| Crystal | Symmetry | System | Functional | Adsorption energy of whole H2 in r2SCAN [eV] |
|---|---|---|---|---|
| La2O3 | R-3c | (01-12) surface | r²SCAN | -0.13 |
| La5Au2Bi3Sb2 | P-3m1 | (01-14) surface | r²SCAN | -0.14 |